{"formula": "MoN", "sg": "Pnma, #62", "case": "F interstitial, lowest-energy site, F coordinated by 3 Mo and 4 N, host N pushed off lattice sites", "xc": "r2SCAN", "closest F-Mo contact [Å]": 2.01, "closest F-N contact [Å]": 2.06, "F offset from the closest perfect-lattice N position (a vacancy) [Å]": 0.92}